DFT results

[DFT-r2SCAN] Ti3Co5B2 (No. 127), non-spin-polarized: volumetric mass density = 7.19 g/cm3, atomisation energy per atom = 5.48 eV per atom, N(E_F) = 0.452 per eV per atom